Calculated properties

GLLB-SC predicts that Al2TeS4 (space group C2/m) (+3% shear strain between [010] and [100]) has a direction-averaged hole mass mh (harmonic mean) of 1.129 mₑ.